Computed values

At the r²SCAN level, CuNiRuTa [Pmmm] (-0.8% biaxial strain in the (001) plane) shows a density of states within about 0.2 eV of the Fermi energy of 0.198 states/eV per atom, a mean Fermi velocity ⟨vF⟩ of 4.067 10⁵ m/s, an energy difference ΔE with respect to the unstrained lattice of 2.278 meV per atom and a mean in-plane normal stress in the tension-positive convention of -3.549 GPa. At the r²SCAN level, CSi3 [P3m1] shows a density of states within about 0.2 eV of the Fermi energy of 0.182 states/eV per atom and a mean Fermi velocity ⟨vF⟩ of 4.880 10⁵ m/s. According to LDA, Cu2Mg2Ba [I4/mmm] (+0.75% uniaxial strain along [001]) has a density of states within about 0.2 eV of the Fermi energy of 0.558 states/eV per atom, an energy difference ΔE with respect to the unstrained lattice of 0.088 meV per atom and a uniaxial stress (tension positive) of 0.263 GPa. According to r²SCAN, CoMgSb [F-43m] has a density of states within about 0.2 eV of the Fermi energy of 0.878 states/eV per atom and a mean Fermi velocity ⟨vF⟩ of 4.573 10⁵ m/s. At the LDA (VWN) level, RhMo2 [I4/mmm] shows a density of states within about 0.2 eV of the Fermi energy of 0.521 states/eV per atom and a mean Fermi velocity ⟨vF⟩ of 5.952 10⁵ m/s. At the GGA-PBEsol level, Cr5Mo [C2/m] shows a density of states within about 0.2 eV of the Fermi energy of 0.716 states/eV per atom, a Voigt–Reuss–Hill shear modulus of 123.8 GPa, an E_Hill of 323.3 GPa, a Poisson's ratio from the Hill-averaged bulk and shear moduli of 0.305, a speed of sound (longitudinal, polycrystalline) of 7.311 km/s and a transverse elastic wave velocity in the polycrystal of 3.869 km/s. At the HSE06 level, AgMgSr2 [P4mm] shows a density of states within about 0.2 eV of the Fermi energy of 0.318 states/eV per atom, a mean Fermi velocity ⟨vF⟩ of 6.086 10⁵ m/s, a Voigt–Reuss–Hill shear modulus of 13.00 GPa, an E_Hill of 32.62 GPa, a second-order elastic constant C11 of 39.11 GPa and a second-order elastic constant C12 of 11.93 GPa. According to AM05, Zr2P2O [C2/m] has a density of states within about 0.2 eV of the Fermi energy of 0.178 states/eV per atom. According to HSE06, CuW2Ta2 [I4/mmm] has a density of states within about 0.2 eV of the Fermi energy of 0.502 states/eV per atom. At the optB88-vdW level, rock-salt InAs [Fm-3m] (-4.5% uniaxial strain along [110]) shows a density of states within about 0.2 eV of the Fermi energy of 0.588 states/eV per atom, a mean Fermi velocity ⟨vF⟩ of 7.783 10⁵ m/s and a uniaxial stress (tension positive) of -2.758 GPa. According to LDA, ZnPd3Ca2 [R-3m] has a density of states within about 0.2 eV of the Fermi energy of 0.299 states/eV per atom. At the WC level, SnPt5Si [P4/mmm] shows a density of states within about 0.2 eV of the Fermi energy of 0.158 states/eV per atom. At the GGA-PBEsol level, NiIrSrB2 [I-4m2] shows a density of states within about 0.2 eV of the Fermi energy of 0.358 states/eV per atom, a Voigt–Reuss–Hill shear modulus of 73.15 GPa, an E_Hill of 176.4 GPa, a second-order elastic constant C11 of 236.4 GPa, a second-order elastic constant C12 of 76.54 GPa and a second-order elastic constant C13 of 46.68 GPa. At the GGA-PBEsol level, BaCuSnGe2 [I4mm] shows a density of states within about 0.2 eV of the Fermi energy of 0.272 states/eV per atom, a free-carrier plasma energy averaged over all directions of 5.142 eV, a basal-plane Drude plasma energy ħω_p of 6.023 eV, a Drude plasma frequency for light polarized along c of 2.605 eV, a product of resistivity and electron mean free path, averaged over directions of 17.91 10⁻¹⁶ Ω m² and a ρ0λ within the basal plane of 13.37 10⁻¹⁶ Ω m². At the GGA-PBEsol level, Cu4ZrMg2Ge [P4/mmm] shows a density of states within about 0.2 eV of the Fermi energy of 0.388 states/eV per atom, a Voigt–Reuss–Hill shear modulus of 49.52 GPa, an E_Hill of 127.3 GPa, a second-order elastic constant C11 of 165.7 GPa, a second-order elastic constant C12 of 47.43 GPa and a second-order elastic constant C13 of 79.73 GPa. At the r²SCAN+D3(BJ)+SOC level, Au4Al3Ca [P4/mmm] shows a density of states within about 0.2 eV of the Fermi energy of 0.305 states/eV per atom. According to GGA-PBEsol, L12 Fe3Ga [Pm-3m] has a density of states within about 0.2 eV of the Fermi energy of 0.562 states/eV per atom, a mean Fermi velocity ⟨vF⟩ of 2.608 10⁵ m/s, a spin polarization near the Fermi level of -0.76 % and a largest single-site spin moment (m_max) of 2.342 μB. Experiment gives Fe3Ga (Fm-3m) an ordered moment of 2.18 μB (for Fe, 298 K, site D). At the HSE06 level, AlIrMoW [F-43m] shows a density of states within about 0.2 eV of the Fermi energy of 0.127 states/eV per atom, a Voigt–Reuss–Hill shear modulus of 139.0 GPa, an E_Hill of 358.0 GPa, a second-order elastic constant C11 of 467.0 GPa, a second-order elastic constant C12 of 188.7 GPa and a second-order elastic constant C44 of 138.8 GPa. According to HSE06, MoGe [P213] has a density of states within about 0.2 eV of the Fermi energy of 0.521 states/eV per atom. According to optB88-vdW+SOC, Ta3PtN [Pm-3m] (on the lattice of V3PtN) has a density of states within about 0.2 eV of the Fermi energy of 0.592 states/eV per atom. At the BLYP level, IrCoTi2La [Cmcm] shows a density of states within about 0.2 eV of the Fermi energy of 0.925 states/eV per atom. According to HISS, TiNbC [P4/nmm] has a density of states within about 0.2 eV of the Fermi energy of 0.419 states/eV per atom. At the rev-vdW-DF2 level, ZnIrBa2N [P4/mmm] (+1% uniaxial strain along [110]) shows a density of states within about 0.2 eV of the Fermi energy of 0.487 states/eV per atom, an energy difference ΔE with respect to the unstrained lattice of 0.233 meV per atom and a uniaxial stress (tension positive) of 0.299 GPa. At the HISS level, Y2PdSi [Amm2] shows a density of states within about 0.2 eV of the Fermi energy of 0.347 states/eV per atom and a mean Fermi velocity ⟨vF⟩ of 4.208 10⁵ m/s.